Calculated properties

crystal; functional; activation energy from the adsorbed reactant [eV]
CCHC(C)CHO* → CCHC(C)CO* + H* on Ru(10-11); RPBE//rev-vdW-DF2; 0.93